Computed values

YRh3Si2 (space group P6/mmm) was studied in r²SCAN + spin-orbit coupling (remark: The undoped crystal's own electrons and holes change the coefficient by 10 μV/K or more up to 10²¹ per cm³ at 300 K, up to 10²¹ at 600 K and up to 10²¹ at 900 K, and the second set's often at heavier doping and lower temperature too. Those values, of which some even have their sign reversed, hang on the overlap, and on giving electrons and holes the same relaxation time. HSE06 gives these bands no gap), where its intrinsic carrier concentration at 300 K equals 8.1e+21 per cm³, its intrinsic carrier concentration at 600 K equals 8.1e+21 per cm³ and its intrinsic carrier concentration at 900 K equals 8.2e+21 per cm³.
LaCuMg2S4 (space group No. 63) was studied in r²SCAN + spin-orbit coupling, where its intrinsic carrier concentration at 900 K equals 1e+16 per cm³.
Ag3BiS3 (space group R3c) was studied in HSE06 + spin-orbit coupling, where its intrinsic carrier concentration at 900 K equals 3.1e+16 per cm³.
In7Te10 (space group No. 155) was studied in HSE06, where its intrinsic carrier concentration at 900 K equals 6.9e+15 per cm³.